DFT (r2SCAN) run on cubic Cs2NaInH6 in #225 finished: formation enthalpy = -0.21 eV/atom
DFT (r2SCAN) run on monoclinic Ba3AgNb2O9 in #12 finished: formation enthalpy = -2.78 eV/atom
DFT (r2SCAN) run on orthorhombic V3AlN in #63 finished: formation enthalpy = -0.73 eV/atom
r2SCAN+rVV10 run on SnS in P63mc finished: formation enthalpy = -0.41 eV/atom; vs experiment: SnS (Pnma): formation enthalpy -100 kJ/mol (298 K)
DFT (r2SCAN) run on tetragonal NbV5Rh2 in #115 finished: formation enthalpy = -0.32 eV/atom
DFT (r2SCAN) run on Sr2TeF2 in I4/mmm finished: formation enthalpy = -3.35 eV/atom
r2SCAN+rVV10 run on Ba3Ca3As4P2 in P-62m finished: formation enthalpy = -1.23 eV/atom
r2SCAN+U+rVV10 run on tetragonal Rb2MoIBr5 in #107 finished: formation enthalpy = -1.25 eV/atom
DFT (r2SCAN) run on orthorhombic Y6Ni2Au in #71 finished: formation enthalpy = -0.38 eV/atom
r2SCAN+rVV10 run on monoclinic C16H10Cl2N2O4 in #14 finished: formation enthalpy = -0.21 eV/atom
r2SCAN+U run on monoclinic Bi2NiTiO6 in #14 finished: formation enthalpy = -1.91 eV/atom
DFT (r2SCAN) run on ScAu3Al in C2/m finished: formation enthalpy = -0.66 eV/atom
r2SCAN+rVV10 run on rhombohedral SrLaSe2 in #166 finished: formation enthalpy = -2.28 eV/atom
DFT (r2SCAN) run on Ba7Ca2 in P-31m finished: formation enthalpy = 0.01 eV/atom
DFT (r2SCAN) run on tetragonal Pd6SbTe2 in #107 finished: formation enthalpy = -0.37 eV/atom
DFT (r2SCAN) run on NiCu4Au in C2/m finished: formation enthalpy = 0.01 eV/atom